Simulation summary

crystal; symmetry; system; theory; remark; result
in-plane Te divacancy in free-standing monolayer 2H-WTe2; -; -; HSE06; not checked against measurements; "E^f[X^0] with μ_Te fixed at bulk elemental Te 5.08 eV; neutral defect formation energy (W-rich) 4.69 eV; neutral defect formation energy (Te-rich) 5.08 eV"
amorphous oxide of Ga and Zn in the atomic ratio 1:5; -; "Zn atom (bonded to 4 O; 3.52 Å from the defect) at an O vacancy holding one H (charge -1; as H on metal; the missing O was bonded to 1 Ga and 3 Zn; nearest metals Zn at 1.4 Å, Zn at 1.9 Å, Zn at 2.0 Å, Ga at 2.3 Å and Zn at 3.3 Å)"; HSE06 on r2SCAN geometries; "such values missed their lab check; a learned potential made the glass; it may ionize in a larger cell; metals trap two of the electrons, and in HSE06 such forms are almost never as stable as charge +1"; zinc-67 quadrupolar coupling C_Q 12.3 MHz
alpha-quartz SiO2; P3_221; nearest-neighbor Ge_Si–O_i pair, charge -1, spin 1/2, about C1 symmetry, nucleus: Si with 4 O at 1.60 to 1.62 Å, 4.25 Å from the atom with the most spin; HSE06; -; net spin within the atom's Voronoi cell -0.001 electrons
AlH3(N(CH3)3)(ads) → AlH2(N(CH3)3)(ads) + H(ads) on Ni(111); -; -; rev-vdW-DF2; "this method missed its lab check; it probably has a faster way to split"; "forward barrier E_a,fwd, referenced to the adsorbed reactant 0.01 eV; apparent activation energy relative to the gas-phase reactant -2.92 eV"
ScAl3; Pm-3m; freestanding 0.78-nm-diameter nanowire oriented along the [111] direction, Al15Sc5 per period, 20 atoms in total; PBEsol on rescaled r2SCAN geometries; run without spin, though it may be magnetic; electronic density of states at the Fermi energy, N(E_F) 0.530 states/(eV atom)
nitrogen-on-oxygen substitutional defect in InGaZnO4 (amorphous, low density, 5.53 g/cm³); -; on O site, pre-defect bond distances to Ga/Zn/In = 1.86/1.96/2.11 Å; r²SCAN; "a learned potential made the glass; not checked against measurements, and a related check on crystals missed; one site in one model"; transition level ε(+/-) measured from the VBM 0.82 eV
the reaction RuO(dmpd)* → RuO* + dmpd* on Ru(10-11); -; dmpd: 2,4-dimethylpentadienyl; r2SCAN+rVV10//rev-vdW-DF2; the same calculation in rev-vdW-DF2 missed its lab check; forward barrier E_a,fwd, referenced to the adsorbed reactant 0.50 eV
PdF4⁻(g) → PdF3⁻(g) + F(g); -; -; ωB97M-V//ωB97X-D3(BJ); not checked against measurements; 0 K dissociation energy 2.93 eV
product complex for WF6 + HOSiH2OSiH2OH → W(OSiH2OSiH2OH)F5 + HF in the gas phase; -; "singlet; path: proton relay through the neighboring OH; second reactant: a molecular model of a pair of neighbouring silanols; surface modeled: silica"; ωB97M-V//ωB97X-D3(BJ); not checked against measurements; enthalpy at 298 K with respect to the infinitely separated reactants -51.1 kJ mol⁻¹
an adatom of Na on free-standing monolayer 1T-SnS2; -; -; r2SCAN+rVV10; -; stable charge state at midgap Fermi level 1 e
reaction MoO2(acac)2(g) + 2 O2(g) → Mo(s) + 10 CO(g) + 7 H2(g); -; acac: acetylacetonate; ωB97M-V with measured sublimation enthalpies; this method missed its lab check; reaction enthalpy at 298 K 1.21 eV
t-HfO2 (112) slab in vacuum (P42/nmc, 8 cation layers); -; indexed in a 3.6 × 3.6 × 5.2 Å basis, double-sided H2O adsorption, 3 per side per 36 Å² cell; one-shot HSE06 on r2SCAN+rVV10 orbitals and geometries; not checked against measurements; energy of the parent bulk crystal relative to the bulk monoclinic (P21/c) phase 155.5 meV per cation
a-Si3N4 surface bearing 4.3 NH2 groups and 4.3 NH groups per nm²; -; "reaction N-H* + Mo(NMe2)4 → N-Mo(NMe2)3* + HNMe2 (Mo(NMe2)4 = tetrakis(dimethylamido)molybdenum) at a full inhibitor layer of acetylacetone (enol) (bound by Hacac + NH2* → C5H7O2* + NH3; 3.4 per nm²), less one molecule per cell,, slab cell with a surface area of 1.16 nm²"; HSE06-D3(BJ)//r2SCAN+rVV10; "not checked against measurements; its edge-sharing tetrahedra may be unusually reactive; one patch of a glass that a learned potential made; the slab has a lower form"; "TS energy relative to separated reactants 2.97 eV; activation barrier from the adsorbed state 3.52 eV; TS energy on the inhibited surface relative to that on the uninhibited surface, each at its best site 3.17 eV; overall reaction energy, separated reactants to separated products 1.03 eV"
an adatom of C on free-standing monolayer 2H-WS2; -; -; HSE06; "the same atoms are lower as another defect; such sites, shapes and spins missed their lab check"; "Bader net charge on carbon in charge state +1 -0.97 e; shortest C–S bond length, charge state 0 1.63 angstrom; C height above the top atomic layer in charge state 0 0.18 angstrom; Bader net charge on carbon in charge state 0 -0.76 e; total spin magnetization for charge state -1 1 μ_B; shortest C–S bond length, charge state -1 1.62 angstrom"
amorphous oxide of In and Zn in the atomic ratio 1:3; -; "Zn atom (bonded to 5 O; 3.01 Å from the defect) at interstitial H (charge -1; as H on metal; nearest metals Zn at 1.7 Å, Zn at 1.8 Å, Zn at 2.5 Å, Zn at 2.6 Å and Zn at 3.0 Å)"; LAK on r2SCAN geometries; "such values missed their lab check; a learned potential made the glass; usually not the lowest form at this charge; includes a lasting rearrangement of the glass"; zinc-67 quadrupolar coupling C_Q 21.8 MHz
amorphous Al2O3 with 7.2 OH/nm²; -; tetraisopropoxohafnium adsorbed, slab cell with a surface area of 2.22 nm²; transition-state theory on optB88-vdW//r2SCAN+rVV10; "not checked against measurements; includes a surface proton's move; one patch of a glass that a learned potential made; the slab has a lower form"; "Arrhenius activation energy for molecular desorption (250 °C) 2.70 eV; log10 k_des (k_des in s⁻¹) for desorption of the intact molecule at 150 °C -9.4; log10 k_des (k_des in s⁻¹) for desorption of the intact molecule at 250 °C -3.2; log10 k_des (k_des in s⁻¹) for desorption of the intact molecule at 350 °C 0.9; log10 k_des (k_des in s⁻¹) for desorption of the intact molecule at 450 °C 3.9"
aqueous cleavage of the Si-O bond of Si(OH)3-OSO2OH (a cluster model of SiO2 in sulfuric acid) by OH⁻; -; associative pathway, 3 additional explicit waters, etchant concentration 1 mol/L; LC-ωPBE-D3(BJ)/SMD//B3LYP-D4; this method missed its lab check; "Gibbs energy of activation at 25 °C taken as the largest increase from the reactants or any preceding minimum 39.6 kJ mol⁻¹; log10(k_Eyring/s⁻¹) per bond at 25 °C with 1 mol/L etchant 5.9"
Ga3Ni2; P-3m1; r2SCAN lattice parameters and atomic positions; HSE06 + Boltzmann transport with a constant mean free path; not checked against measurements; "three-axis average of the transverse orbital MR at a field-mean free path product of 100 T nm 0.79 %; three-axis average of the transverse orbital MR at a field-mean free path product of 1000 T nm 25 %; longitudinal orbital MR ratio [ρ(B) − ρ(0)]/ρ(0) at Bℓ = 100 T nm, three-axis mean 0.36 %; longitudinal orbital MR ratio [ρ(B) − ρ(0)]/ρ(0) at Bℓ = 1000 T nm, three-axis mean 7.7 %"
an O vacancy in amorphous In-Ga-Zn oxide (In:Ga:Zn = 2:1:2); -; -; HSE06; "a learned potential made the glass; not checked against measurements"; sample-to-sample σ of the long-range E_m referenced to the deepest site, q = +2 0.13 eV
P_Al substitutional defect at the Σ7 (321)[-111] symmetric tilt GB in NiAl (CsCl type); -; solute coverage of one atom per 0.92 nm²; PBEsol; not checked against measurements; minimum segregation energy over all sites, relative to a substitutional site in bulk NiAl (negative if bound) -0.93 eV
H-terminated Si(100)-(2×1), one H per dimer atom; -; "etch step (*Ge)(*Si)(*SiH)SiF + HF(g) → (*Ge)(*Si)SiF2 + *SiH2 (HF breaking the Si-Si dimer bond; Ge in place of one of the site's Si neighbours), A = 1.18 nm² per surface cell"; transition-state theory on r2SCAN+rVV10; this method missed its lab check on barriers; "base-10 logarithm of the forward rate per unoccupied site in s⁻¹, from the gas at 1 Torr, 25 °C -14.5; base-10 logarithm of the forward rate per unoccupied site in s⁻¹, from the gas at 1 Torr, 250 °C -6.9; base-10 logarithm of the forward rate per unoccupied site in s⁻¹, from the gas at 1 Torr, 600 °C -2.8; log10 of the rate coefficient in s⁻¹ for crossing the activation barrier from the adsorbed state, 25 °C -10.9; log10 of the rate coefficient in s⁻¹ for crossing the activation barrier from the adsorbed state, 250 °C -0.8; log10 of the rate coefficient in s⁻¹ for crossing the activation barrier from the adsorbed state, 600 °C 4.5"
HCl-induced splitting of GeH2(SiH3)-OH (SiGe model cluster) at its Ge–O bond under aqueous conditions; -; 3 extra explicit H2O, [preassociated etchant] = 1 M, associative mechanism; ωB97M-V/SMD//B3LYP-D4; "this method missed its lab check; the change with temperature is unreliable"; "Gibbs energy of activation at 80 °C taken as the largest increase from the reactants or any preceding minimum 33.1 kJ mol⁻¹; log10 of the pseudo-first-order Eyring rate constant per bond in s⁻¹ at 80 °C and 1 mol/L preassociated etchant 8.0"
HfZrO4; Cmmm; interstitial P; HSE06; "a lower state may be missing; a charge may not be stable; this method missed its lab check on levels"; 300 K emission peak width (FWHM) for capture of a VBM hole by the -4 charge state 0.52 eV
rutile SnO2; P4_2/mnm; Ti_Sn defect, charge +1, spin 1/2, about C2v symmetry, nucleus: Ti with 6 O at 1.85 to 2.21 Å, part of the defect, 2.21 Å from the atom with the most spin; HSE06; not checked against measurements; "C_Q(⁴⁷Ti) -23.4 MHz; η 0.18"
AlRu; Pm-3m; Au diffusion by exchange with a vacancy, substitutional on the Ru site, paired with a Ru vacancy, chemical potentials limited by the elemental phases or spontaneous vacancy formation, competing compounds neglected; PBEsol on r2SCAN geometries; "the same calculation in r2SCAN missed its lab check; an upper bound; diffusion in real samples may be far faster"; "Ru-rich activation energy for diffusion via equilibrium vacancies 4.13 eV; Al-rich activation energy for diffusion via equilibrium vacancies 2.87 eV"
aqueous conversion of [Pb(H2PO4)(H2O)4]⁺ (roughly square pyramidal, singlet, ligand bound by 1 phosphoryl O, protonated at phosphoryl O ×2) to [Pb(H2PO4)(H2O)3]⁺ (seesaw, singlet, ligand bound by 1 phosphoryl O, protonated at phosphoryl O ×2); -; "balanced by liquid water; ligand, in any protonation state: phosphate"; LC-ωPBE-D3(BJ)/SMD//B3LYP-D4 with no outer waters; not checked against measurements; standard Gibbs energy change (ΔG°, 25 °C) -6.2 kJ mol⁻¹
Si2H6* decomposition to SiH3SiH2* and H* on the (111) face of iridium carrying 3.1 acetylacetonate groups per square nanometer; -; 1.61 nm² cell, acac: acetylacetonate; RPBE//rev-vdW-DF2; "the layer has a lower arrangement that the search missed; the barrier may be too high, as the path starts above the reactants' lowest state; the layer rearranges into a higher form than its reference, and a lower one may exist; the search may have missed a lower arrangement of the layer; the saddle is mainly another motion than the bond's breaking"; apparent activation energy relative to the gas-phase reactant 1.80 eV
amorphous ZrSiO4; -; reaction Si-O + H2O → Si-OH + H-O of one molecule with one Si-O bond, at one 1.64 Å bond picked for a low transition state, with the attacked Si bonded to 4 O, and the leaving O to 1 Si and 2 Zr at angles of 100° and 137° to the bond, at the transition state; r2SCAN+rVV10; "a learned potential made the glass; other bonds change too; the highest of 2 saddles; the attacked bond doesn't fully break"; "imaginary frequency (rest of the glass fixed) 602 cm^-1; distance of the departing oxygen atom from the attacked silicon atom 1.66 angstrom; Si(attacked)–O(molecule) distance 2.88 angstrom; separation between the incoming molecule's O and the transferred H 1.40 angstrom; internuclear distance r from the migrating H to the leaving-group O 1.13 angstrom"
α-AlF3 (11-20); -; ligand transfer F* + TiCl4 → Cl* + TiFCl3, which hands Cl to a top Al atom (originally bonded to 5 F), A = 1.39 nm² per surface cell; rev-vdW-DF2//r2SCAN+rVV10; not checked against measurements; "overall reaction energy, separated reactants to separated products 0.08 eV; energy of reaction from the isolated reactants to the adsorbed products, without desorption -1.20 eV; reaction energy of the product desorption step 1.27 eV"
clean Al(111); -; "surface Al atom (bonded to 6 Al, and to 2 O of the adsorbate; 0.2 Å above the adsorbate-free surface's top heavy atom) beside reacted O3 (split into 3 × O (on Al)), at a coverage of 0.91/nm²"; RPBE ΔSCF on r2SCAN+rVV10 geometries; "its lab check passed, but had no case like this; other products may be lower"; "E_B(Al 2p3/2) (E_F = 0, calibrated to one experimental line) 73.56 eV; ΔBE(Al 2p3/2) vs. the substrate peak 0.92 eV"
gadolinium- and fluorine-doped tetragonal ZrO2 (space group P42/nmc) with Gd on 3.12% of the cation sites and F on 1.56% of the anion sites; -; fully relaxed, single Zr31GdO63F SQS; PBEsol; the same calculation in r2SCAN+rVV10 missed its lab check; "ε_r^S (static, mean) 52.7; ε_min^S (static, smallest principal value) 19.9; ε_2^S (static, ε_1^S ≤ ε_2^S ≤ ε_3^S, principal values) 66.3; maximum principal static dielectric constant, strain-clamped 72.0"
rutile TiO2 with 1 W for Ti and 2 N for O in 8 formula units; -; lowest arrangement found, stress-free, space group Cm; HSE06 on r2SCAN+rVV10 geometries; not checked against measurements; calculated band gap 3.1 eV